First-principles data

[PBEsol on r²SCAN geometries] nickel monosilicide (space group Pnma), Mg(Ni) center, chemical-potential range limited by precipitation of the pure elements or by vacancies forming spontaneously, without other compounds as competing phases (remark: not checked against measurements): solution energy (Ni-rich, Mg from bulk Mg) = 2.88 eV, solution energy (Si-rich, Mg from bulk Mg) = 1.70 eV
[r²SCAN+rVV10 on r²SCAN geometries] extra gallium atom in a bond-switched, ordinary-density glassy SiO2 model, net charge +1, Fermi energy at midgap, cell average over ground-state sites (remark: not checked against measurements; the glass is a bond-switching model): solution energy (against bulk Ga) = 0.86 eV, solution energy (against a free Ga atom) = -2.17 eV
[HSE06 on r²SCAN geometries] interstitial Co in amorphous CaMgSi2O6, net charge -1, Fermi energy at midgap, cell average over ground-state sites (remark: not checked against measurements; a learned potential made the glass): solution energy (against a free Co atom) = 0.66 eV
[DD-PBE0 on r²SCAN geometries] interstitial Ir in amorphous HfSiO4, net charge +2, Fermi energy at midgap, cell average over ground-state sites (remark: not checked against measurements; a learned potential made the glass): solution energy (against a free Ir atom) = -3.02 eV